Computed values

Compound; System; Method; Remark; Result
amorphous Si₃N₄ with 4.3 NH₂ and 4.3 NH per 100 Å² of surface; "reaction [C5H7O2]* + MoO2Br2 → Br* + [C5H7O2]MoO2Br at a full inhibitor layer of acetylacetone (enol) (bound by Hacac + NH2* → C5H7O2* + NH3; 3.4 per nm²), less one molecule per cell,, simulation cell cross-section 1.16 nm²"; r2SCAN+rVV10; "one patch of a glass that a learned potential made; the slab has a lower form"; "transition-state Bader charge of the reacting Si atom 3.10 e; transition-state Bader charge of the reacting O atom -1.29 e; transition-state Bader charge of the reacting Mo atom 2.47 e; transition-state Bader charge of the reacting Br atom -0.55 e"
a-SiO₂ (4.1 OH/nm²); "reaction O-[C6H15Si]* + MoO2Cl2 → O-MoOCl2(O[C6H15Si])* at a full inhibitor layer of butyl(dimethylamino)dimethylsilane (bound by SiMe2(nBu)(NMe2) + H* → SiC6H15* + C2H7N; 2.1 per nm²), less one molecule per cell,, simulation cell cross-section 1.45 nm²"; r2SCAN+rVV10; "an unconfirmed saddle; one patch of a glass that a learned potential made; the slab has a lower form"; "transition-state Bader charge of the reacting Si atom 2.99 e; transition-state Bader charge of the reacting Mo atom 2.56 e"
otherwise H-passivated 4H-SiC(0001); "reaction NH2* → NH* + H* (decomposition of an adsorbed fragment; the group's H moves to a surface Si atom that is two bonds from its site) at two neighbouring top atoms (Si-NH2 and bare Si), periodic surface cell, 0.98 nm²"; r2SCAN+rVV10; -; "transition-state Bader charge of the reacting Si atom 2.64 e; transition-state Bader charge of the reacting N atom -1.34 e; transition-state Bader charge of the reacting H atom -0.35 e"
amorphous Si2N2O with 1.7 NH2, 3.4 OH and 3.4 NH per nm²; "reaction O-[C3H9Si]* + MoO2Cl2 → O-MoOCl2(O[C3H9Si])* at a full inhibitor layer of (dimethylamino)trimethylsilane (bound by SiMe3(NMe2) + H* → SiC3H9* + C2H7N; 2.5 per nm²), 1.18 nm² cell"; r2SCAN+rVV10; "one patch of a glass that a learned potential made; the slab has a lower form"; "transition-state Bader charge of the reacting Si atom 3.00 e; transition-state Bader charge of the reacting Mo atom 2.55 e"
AlN(0001), with NH2 on three in four of the top Al atoms and NH3 on the rest; reaction N-H* + SiMe2(NMe2)2 → N-SiMe2(NMe2)* + HNMe2 (SiMe2(NMe2)2 = bis(dimethylamino)dimethylsilane), 1.00 nm² cell; r2SCAN+rVV10; the polar slab has an unscreened field; transition-state Bader charge of the reacting Si atom 2.94 e
bare NiSi(010), in the setting Pnma, whose b is the shortest axis; "reaction MoCl5 → MoCl4* + Cl* at a full inhibitor layer of (dimethylamino)trimethylsilane (bound by SiMe3(NMe2) → SiC5H14N* + ½ H2; 0.9 per nm²), 1.13 nm² cell"; r2SCAN+rVV10; "an unconfirmed saddle; the slab has a lower form"; "transition-state Bader charge of the reacting Si atom 0.53 e; transition-state Bader charge of the reacting Mo atom 1.35 e; transition-state Bader charge of the reacting Cl atom -0.58 e"
TiN (100), bare; reaction Si(nPr)Cl3 → SiC3H7Cl2* + Cl* (Si(nPr)Cl3 = trichloro(propyl)silane), simulation cell cross-section 1.16 nm²; r2SCAN+rVV10; its electronic state is in doubt; "transition-state Bader charge of the reacting Si atom 2.46 e; transition-state Bader charge of the reacting Cl atom -0.78 e"
bare Ru(0001); reaction Si(OH)(OtBu)3 → Si(OtBu)3* + OH* (Si(OH)(OtBu)3 = tris(tert-butoxy)(hydroxy)silane), 1.01 nm² cell; r2SCAN+rVV10; crowded by its periodic images; "transition-state Bader charge of the reacting Si atom 3.06 e; transition-state Bader charge of the reacting O atom -1.38 e"
amorphous Al2O3 with 7.2 OH per nm²; "reaction O-[C3H7Cl2Si]* + MoO2Cl2 → O-MoOCl2(O[C3H7Cl2Si])* at a full inhibitor layer of trichloro(propyl)silane (bound by Si(nPr)Cl3 + H* → SiC3H7Cl2* + HCl; 2.7 per nm²), 1.11 nm² cell"; r2SCAN+rVV10; "an unconfirmed saddle; one patch of a glass that a learned potential made; the slab has a lower form"; "transition-state Bader charge of the reacting Si atom 3.01 e; transition-state Bader charge of the reacting Mo atom 2.62 e"
bare W(110) surface; "reaction SiH3(NiPr2) → SiH2(NiPr2)* + H* (SiH3(NiPr2) = (diisopropylamino)silane) at a full inhibitor layer of aniline (bound by aniline → C6H6N* + ½ H2; 2.0 per nm²), simulation cell cross-section 1.48 nm²"; r2SCAN+rVV10; -; "transition-state Bader charge of the reacting Si atom 1.51 e; transition-state Bader charge of the reacting H atom -0.47 e"
bare Mo(110); reaction SiMe3(NMe2) → SiC4H12N* + CH3* (SiMe3(NMe2) = (dimethylamino)trimethylsilane), 1.12 nm² cell; r2SCAN+rVV10; -; "transition-state Bader charge of the reacting Si atom 2.61 e; transition-state Bader charge of the reacting C atom -0.77 e"
Co(0001) clean surface; "reaction Cl* + SiMe3* → SiMe3Cl (ligand's removal by a reducing agent's fragment; following SiMe3Cl → SiMe3* + Cl*; the grafted Si is bonded to three Co of the surface), periodic surface cell, 0.84 nm²"; r2SCAN+rVV10; -; "transition-state Bader charge of the reacting Si atom 2.69 e; transition-state Bader charge of the reacting Cl atom -0.69 e"
bare Cu(111); reaction Si(nPr)Cl3 → SiC3H7Cl2* + Cl* (Si(nPr)Cl3 = trichloro(propyl)silane), 0.88 nm² cell; r2SCAN+rVV10; -; "transition-state Bader charge of the reacting Si atom 2.65 e; transition-state Bader charge of the reacting Cl atom -0.72 e"